With scalar-relativistic PBE0, we obtain for an isolated system of one neutral nitrogen atom and one neutral barium atom (lowest electronic state found, classical scattering, repulsive part of the potential, vs. center-of-mass energy) (remark: not checked against measurements) a transport cross section at 100 eV of 3.07 Å², a transport cross section at 300 eV of 1.83 Å², a transport cross section at 1000 eV of 0.872 Å² and a transport cross section at 3000 eV of 0.392 Å². With scalar-relativistic PBE0, we obtain for an isolated system of one neutral neon atom and one neutral krypton atom (lowest electronic state found, classical scattering, repulsive part of the potential, vs. center-of-mass energy) (remark: the same calculation in r2SCAN missed its lab check on noble gases' repulsion below 80 eV) a transport cross section at 100 eV of 3.05 Å², a transport cross section at 300 eV of 1.74 Å², a transport cross section at 1000 eV of 0.851 Å² and a transport cross section at 3000 eV of 0.382 Å². Calculations on an isolated system of one neutral nickel atom and one neutral tin atom (lowest electronic state found, classical scattering, repulsive part of the potential, vs. center-of-mass energy) with scalar-relativistic CCSD(T) (remark: not checked against measurements; a point of its curve is missing) yield a transport cross section at 100 eV of 4.34 Å² and a transport cross section at 300 eV of 2.78 Å². Calculations on an isolated system of one neutral neon atom and one neutral iron atom (lowest electronic state found, classical scattering, repulsive part of the potential, vs. center-of-mass energy) with scalar-relativistic ωB97M-V (remark: not checked against measurements) yield a transport cross section at 100 eV of 2.54 Å², a transport cross section at 300 eV of 1.39 Å², a transport cross section at 1000 eV of 0.661 Å² and a transport cross section at 3000 eV of 0.302 Å². Calculations on an isolated pair of neutral O and Rh atoms (lowest electronic state found, classical scattering by the repulsive part of the potential, by centre-of-mass energy) with scalar-relativistic CCSD(T) (remark: not checked against measurements) yield a transport cross section at 100 eV of 2.51 Å², a transport cross section at 300 eV of 1.56 Å² and a transport cross section at 1000 eV of 0.816 Å². With scalar-relativistic Hartree-Fock, we obtain for an isolated system of one neutral hydrogen atom and one neutral iron atom (lowest electronic state found, classical scattering, repulsive part of the potential, vs. center-of-mass energy) (remark: not checked against measurements) a transport cross section at 100 eV of 0.757 Å², a transport cross section at 300 eV of 0.350 Å², a transport cross section at 1000 eV of 0.121 Å² and a transport cross section at 3000 eV of 0.0347 Å². Calculations on an isolated system of one neutral chlorine atom and one neutral strontium atom (lowest electronic state found, classical scattering, repulsive part of the potential, vs. center-of-mass energy) with scalar-relativistic r²SCAN (remark: not checked against measurements) yield a transport cross section at 100 eV of 4.25 Å², a transport cross section at 300 eV of 2.47 Å², a transport cross section at 1000 eV of 1.18 Å² and a transport cross section at 3000 eV of 0.561 Å². Calculations on an isolated system of one neutral lithium atom and one neutral indium atom (lowest electronic state found, classical scattering, repulsive part of the potential, vs. center-of-mass energy) with scalar-relativistic Hartree-Fock (remark: not checked against measurements) yield a transport cross section at 100 eV of 2.19 Å², a transport cross section at 300 eV of 1.13 Å², a transport cross section at 1000 eV of 0.473 Å² and a transport cross section at 3000 eV of 0.190 Å². Calculations on an isolated system of one neutral oxygen atom and one neutral krypton atom (lowest electronic state found, classical scattering, repulsive part of the potential, vs. center-of-mass energy) with scalar-relativistic LDA (remark: not checked against measurements) yield a transport cross section at 100 eV of 2.57 Å², a transport cross section at 300 eV of 1.56 Å², a transport cross section at 1000 eV of 0.738 Å² and a transport cross section at 3000 eV of 0.328 Å². Calculations on an isolated system of one neutral bromine atom and one neutral tantalum atom (lowest electronic state found, classical scattering, repulsive part of the potential, vs. center-of-mass energy) with scalar-relativistic PBE0 (remark: not checked against measurements) yield a transport cross section at 100 eV of 4.92 Å², a transport cross section at 300 eV of 3.12 Å², a transport cross section at 1000 eV of 1.74 Å² and a transport cross section at 3000 eV of 0.975 Å². Calculations on an isolated system of one neutral strontium atom and one neutral zirconium atom (lowest electronic state found, classical scattering, repulsive part of the potential, vs. center-of-mass energy) with scalar-relativistic LDA (remark: not checked against measurements) yield a transport cross section at 100 eV of 4.96 Å², a transport cross section at 300 eV of 3.09 Å², a transport cross section at 1000 eV of 1.63 Å² and a transport cross section at 3000 eV of 0.846 Å². With scalar-relativistic CCSD(T), we obtain for an isolated pair of neutral H and Cu atoms (lowest electronic state found, classical scattering by the repulsive part of the potential, by centre-of-mass energy) (remark: not checked against measurements) a transport cross section at 100 eV of 0.710 Å², a transport cross section at 300 eV of 0.340 Å², a transport cross section at 1000 eV of 0.125 Å² and a transport cross section at 3000 eV of 0.0378 Å².